* Rh₃Zn₂As (P3̄m1): r2SCAN-L density of electronic states g(E) within roughly 0.2 eV on either side of the Fermi level 0.410 states/eV per atom
* Tl2Sc2Bi2S (I4/mmm): HSE06 hybrid DFT density of electronic states g(E) within roughly 0.2 eV on either side of the Fermi level 0.117 states/eV per atom
* Ti₂InTe₄ (P2/m), lattice parameters set to Zr₂InTe₄ values: HSE06 hybrid DFT density of electronic states g(E) within roughly 0.2 eV on either side of the Fermi level 0.595 states/eV per atom, Hill-averaged shear modulus G_H 13.36 GPa, aggregate Young's modulus Y (VRH) 32.21 GPa, isotropic Poisson ratio (VRH) 0.206, v_L (polycrystal) 2.673 km s⁻¹, speed of sound (shear waves, polycrystal) 1.627 km s⁻¹
* Zr₂TiS₂Se₄ (P3m1), (0001) biaxial strain, ε = -1%: rVV10 density of electronic states g(E) within roughly 0.2 eV on either side of the Fermi level 0.183 states/eV per atom, E_strained − E_unstrained 1.904 meV/atom, average in-plane stress (tensile positive) -1.274 GPa
* SrNbF₆ (Fm3̄m): SCAN+rVV10 density of electronic states g(E) within roughly 0.2 eV on either side of the Fermi level 1.798 states/eV per atom
* NiAs-type NbS (P63/mmc): GGA-PBEsol density of electronic states g(E) within roughly 0.2 eV on either side of the Fermi level 0.661 states/eV per atom, avg. Fermi velocity v_F 5.216 10⁵ m/s
* Sc₃Sn (Pm3̄m): r2SCAN+SOC density of electronic states g(E) within roughly 0.2 eV on either side of the Fermi level 2.010 states/eV per atom
* Sc₄PbTe₃ (Pm3̄m): GGA-PBEsol density of electronic states g(E) within roughly 0.2 eV on either side of the Fermi level 0.490 states/eV per atom, Hill-averaged shear modulus G_H 35.17 GPa, aggregate Young's modulus Y (VRH) 90.31 GPa, elastic modulus C11 169.9 GPa, elastic modulus C12 19.51 GPa, elastic modulus C44 19.97 GPa